Calculated properties

We ran r2SCAN+rVV10 on Ti6InBi [Pm-3] (remark: doubtful: it includes the strain energy of another functional's geometry) and found that its E_f is -0.18 eV per atom.
We ran HISS+SOC on PdPt₃In₄ [Im3̄m] (-0.75% [110] uniaxial strain) and found that its calculated band gap is 0.00 eV.